First-principles data

Within DD-RSH-CAM, Be on Zn's site in ZnTe (space group F-43m) is found to have a dNN(Be–Te) at q = 0 of 2.45 Å and a Be off-site displacement, q = 0 of 0.03 Å.